First-principles data

Ba<sub>2</sub>AuGaCl<sub>8</sub> (space group P4mm, #99)
functional: PBE+D3(BJ)
a-axis lattice constant: 4.890 angstrom
cell parameter along the c axis: 13.59 angstrom
crystallographic density D<sub>x</sub>: 4.214 g/cm³
mean NN distance: 2.670 angstrom

BaPbZrNbO6 (space group P42/mmc)
functional: MACE-MPA-0 (machine-learned potential)
formation energy per atom: -2.7 eV atom⁻¹